Computed values

According to HISS, F occupying the oxygen site in amorphous 2:1:2 In-Ga-Zn oxide (O site originally coordinated by two Ga at 1.82 and 1.85 Å and one Zn at 1.98 Å) (remark: a learned potential made the glass; not checked against measurements; one site in one model) has a reaction energy ΔE for V_O (charge 0) + ½F2 → filled site (charge +1) with EF at the conduction band minimum (negative if favourable) of -4.73 eV and a reaction energy ΔE for V_O (charge +2) + ½F2 → filled site (charge +1) with EF at the conduction band minimum (negative if favourable) of -4.58 eV.

According to r2SCAN, N on O's site in amorphous Ga-Zn oxide (Ga:Zn = 5:1) (at an O site originally bonded to Ga at 1.79 Å, Ga at 1.88 Å, Ga at 1.91 Å) (remark: a learned potential made the glass; not checked against measurements, and a related check on crystals missed; one site in one model) has a reaction energy ΔE for V_O (charge 0) + ½N2 → filled site (charge -1) with EF at the conduction band minimum (negative if favourable) of -0.19 eV.

According to DD-PBE0, the fluorine-on-oxygen substitutional defect in InGaZnO4 (amorphous, low density, 4.75 g/cm³) (on O site, pre-defect bond distances to Ga/In/In = 1.83/2.10/2.21 Å) (remark: a learned potential made the glass; not checked against measurements; one site in one model) has a reaction energy ΔE for V_O (charge 0) + ½F2 → filled site (charge +1) with EF at the conduction band minimum (negative if favourable) of -3.27 eV and a reaction energy ΔE for V_O (charge +2) + ½F2 → filled site (charge +1) with EF at the conduction band minimum (negative if favourable) of -5.94 eV.

According to HISS, N occupying the oxygen site in amorphous 3:1:1 In-Ga-Zn oxide (In–O bond distances of 2.06, 2.06 and 2.17 Å at this oxygen site before the defect is introduced) (remark: a learned potential made the glass; not checked against measurements, and a related check on crystals missed; one site in one model) has a reaction energy ΔE for V_O (charge 0) + ½N2 → filled site (charge -1) with EF at the conduction band minimum (negative if favourable) of 0.78 eV and a reaction energy ΔE for V_O (charge +2) + ½N2 → filled site (charge -1) with EF at the conduction band minimum (negative if favourable) of -0.30 eV.

At the HSE06 (relaxed in HSE06) level, F on O's site in amorphous In-Ga-Zn oxide (In:Ga:Zn = 1:1:4) (at an O site originally bonded to Ga at 1.85 Å, Ga at 1.85 Å, Zn at 1.92 Å) (remark: a learned potential made the glass; not checked against measurements; one site in one model) shows a reaction energy ΔE for V_O (charge 0) + ½F2 → filled site (charge +1) with EF at the conduction band minimum (negative if favourable) of -4.37 eV and a reaction energy ΔE for V_O (charge +2) + ½F2 → filled site (charge +1) with EF at the conduction band minimum (negative if favourable) of -4.70 eV.

At the DD-PBE0 level, substitutional N on the O site in amorphous In-Zn-O (In:Zn = 1:1) (at the oxygen position bound to zinc at 1.92, 1.96 and 2.04 Å and to indium at 2.21 Å before defect formation) (remark: a learned potential made the glass; not checked against measurements, and a related check on crystals missed; one site in one model) shows a reaction energy ΔE for V_O (charge 0) + ½N2 → filled site (charge -1) with EF at the conduction band minimum (negative if favourable) of 0.85 eV and a reaction energy ΔE for V_O (charge +2) + ½N2 → filled site (charge -1) with EF at the conduction band minimum (negative if favourable) of 1.11 eV.

At the r2SCAN level, N on O's site in amorphous In-Ga-Zn oxide (In:Ga:Zn = 10:1:1) (at an O site originally bonded to In at 2.09 Å, In at 2.15 Å, In at 2.18 Å) (remark: a learned potential made the glass; not checked against measurements, and a related check on crystals missed; one site in one model) shows a reaction energy ΔE for V_O (charge 0) + ½N2 → filled site (charge -1) with EF at the conduction band minimum (negative if favourable) of 0.91 eV and a reaction energy ΔE for V_O (charge +2) + ½N2 → filled site (charge -1) with EF at the conduction band minimum (negative if favourable) of 1.53 eV.

According to DD-PBE0, F occupying the oxygen site in amorphous 1:3:2 In-Ga-Zn oxide (host O site with Ga/Zn/Ga/Zn neighbours originally at 1.84/1.98/2.01/2.16 Å) (remark: a learned potential made the glass; not checked against measurements; one site in one model) has a reaction energy ΔE for V_O (charge 0) + ½F2 → filled site (charge +1) with EF at the conduction band minimum (negative if favourable) of -3.47 eV and a reaction energy ΔE for V_O (charge +2) + ½F2 → filled site (charge +1) with EF at the conduction band minimum (negative if favourable) of -4.44 eV.